Task: estimate the ωB97X-D3(BJ) result for the gas-phase ligand exchange Pt(CH3)3Cp + GeH4 → PtH(CH3)2Cp + GeH3CH3.
Answer: bond length r(Pt–C) (reactant 1, reacting bond) 2.05 Å, Mayer bond order (MBO) of the reactive Pt–C bond in the first reactant 0.94, atomic charge of Pt in the first reactant from Hirshfeld population analysis 0.49 e, reacting Ge-H bond distance in reactant 2 1.53 Å, second-reactant Mayer bond order for the Ge–H bond that undergoes reaction 0.96 and net atomic charge of Ge in the second reactant from Hirshfeld analysis 0.24 e

Task: estimate the ωB97X-D3(BJ) result for the transition state of the gas-phase ligand exchange PtH2(MeCp)(CH3) + AlH3 → PtH3(MeCp) + AlH2(CH3) (step 2 of the 2-step singlet mechanism).
Answer: r_Pt–C (bond cleaved in the reaction) 2.35 Å, platinum-carbon bond order from Mayer analysis for the bond that the reaction breaks 0.31, r_Al–H (bond cleaved in the reaction) 2.13 Å, aluminum-hydrogen bond order from Mayer analysis for the bond that the reaction breaks 0.15, r_Pt–H (bond formed during the reaction) 1.57 Å and Mayer bond order for the platinum–hydrogen bond established in the course of the reaction 0.74